When ZrSSe on PdSe2 is calculated with r2SCAN+rVV10, the adhesion energy is 14.4 meV/Å², the interlayer spacing is 3.28 Å and the interface dipole is 0.126 eV.
When Fm-3m CoSi2 (111)/R-3m Bi2Te2Se (0001) is calculated with r2SCAN+rVV10, the shortest interatomic distance across the interface is 2.71 Å and the interface dipole is 0.820 eV.
When monolayer ZrSe2 stacked on monolayer PbI2 is calculated with r2SCAN+rVV10, the adhesion energy is 10.4 meV/Å², the interlayer spacing is 3.59 Å and the interface dipole is 0.0971 eV.
When I41/amd TiO2 (101)/I4/mcm Ba3SiO5 (110) is calculated with r2SCAN+rVV10, the ideal work of separation is 1.61 J/m², the shortest interatomic distance across the interface is 1.78 Å and the interface dipole is 3.01 eV.